DFT results

monoclinic HfO2 (P21/c), Si on Hf's site next to W on Hf's site, charge 0, spin 1, about C1 symmetry, nucleus: O with 1 W at 2.05 Å and 2 Hf at 2.07 to 2.13 Å, 2.05 Å from the atom with the most spin by HSE06 => spin-up minus spin-down p occupation in the atom's PAW sphere 0.011 electrons
alpha-quartz silicon(IV) oxide (P3_221), sulfur substitutional on oxygen next to a phosphorus substitutional on silicon, charge 0, spin 1/2, about C1 symmetry, nucleus: S with 1 Si at 2.06 Å and 1 P at 2.23 Å, part of the defect, 2.23 Å from the atom with the most spin by HSE06 (remark: this charge is never the stable one; the isotropic part lacks core polarization) => isotropic ³³S hyperfine constant 34.5 MHz, ³³S axial hyperfine coupling constant b (where A∥ = a + 2b) 39.2 MHz